Simulation summary

alpha-quartz silicon dioxide, Pb atom occupying a Si lattice site (PbSi), optimal growth conditions for forming the defect by r2SCAN with HSE06 band edges -> formation energy for E<sub>F</sub> in the middle of the band gap 2.92 eV
tetragonal BeSiSb<sub>2</sub>(110) slab (I-42d), terminated by Sb over BeSi, from the bulk band edges by HSE06 -> EA 4.0 eV
Al1.75As0.25O3 (R-3c), random alloy by r2SCAN -> mean nearest-neighbor Al–O bond distance 1.93 Å, mean nearest-neighbor As–O bond distance 2.14 Å
Mg5CdS6 (C2/m), Cd on Mg's site, site 4g at 0 0.33 0, in the growth that favours it most by r2SCAN with HSE06 band edges -> formation energy for E<sub>F</sub> in the middle of the band gap 0.31 eV
triclinic In(SeO<sub>3</sub>)(OH) (P-1), Zn atom occupying an In lattice site (ZnIn), 2i site at (0.31, 0.69, 0.49), under the growth conditions most favorable for the defect by r2SCAN with HSE06 band edges (remark: further charges may be stable) -> formation energy in the +2 charge state with the Fermi level at the valence band maximum 0.60 eV, formation energy in the +1 charge state with the Fermi level at the valence band maximum 1.11 eV, formation energy in the 0 charge state with the Fermi level at the valence band maximum 1.46 eV, formation energy in the -1 charge state with the Fermi level at the valence band maximum 3.09 eV
HgSnS (P21/m), (100) surface, ending in Hg over Sn by r2SCAN+rVV10 -> outward relaxation of surface Hg atoms relative to the slab center -0.07 Å
orthorhombic silicon diphosphide (Pbam), N atom occupying a P lattice site (NP), Wyckoff position 4h (0.04, 0.88, 0.5), at the chemical potential limit most favourable to the defect by r2SCAN+rVV10 with HSE06 band edges -> formation energy for E<sub>F</sub> in the middle of the band gap 1.14 eV
Nd2BiN (P4/nmm), (110) surface, ending in half a plane of Nd over NdBiN by r2SCAN+rVV10 -> work function Φ 2.5 eV
rutile stannic oxide (P4<sub>2</sub>/mnm), complex formed by an In atom occupying a Sn lattice site and the H interstitial (In<sub>Sn</sub>–H<sub>i</sub>) by HSE06 (remark: shallow levels aren't counted) -> maximum stable charge 1 e, min. stable charge state 0 e
hexagonal LiTaO<sub>2</sub>(10-12) slab (P6<sub>3</sub>/mmc), terminated by O over Ta by r2SCAN -> outward relaxation of surface O atoms relative to the slab center -0.18 Å
Ni3AuSi6 (R-3m), (0001) surface, ending in Si over Ni by r2SCAN -> work function Φ 4.6 eV
monoclinic ZnMnSi<sub>2</sub>O<sub>6</sub>(100) slab (C2/c), terminated by O over O, Si, half a plane of O and ZnMn by r2SCAN+U -> surface energy γ 0.9 J/m2
Y2Mo3O12 (P-421m), Mo on Y's site by r2SCAN with HSE06 band edges -> number of unpaired electrons in the +3 charge state 0.00, number of unpaired electrons in the +2 charge state 1, number of unpaired electrons in the +1 charge state 2, number of unpaired electrons in the 0 charge state 3
triclinic SrV(BO<sub>3</sub>)<sub>2</sub>(100) slab (P-1), terminated by half a plane of O over B, O, half a plane of O and SrV, from the bulk band edges by r2SCAN+U -> ionization potential (IP) 6.1 eV
tetragonal AgAl<sub>3</sub>As<sub>2</sub>Se<sub>2</sub>(001) slab (P-4m2), terminated by half a plane of Ag over Se, from the bulk band edges by r2SCAN -> EA 3.4 eV
cubic scandia (Ia-3), O-vacancy-assisted migration of O-site F, bixbyite, charge state +3 by r2SCAN (remark: The guest and the vacancy have formal charges of one sign, so they may repel, and be kept together only by the definition) -> ΔE<sub>m</sub> for 3D migration 1.09 eV, highest saddle-point energy for solute jumps 0.95 eV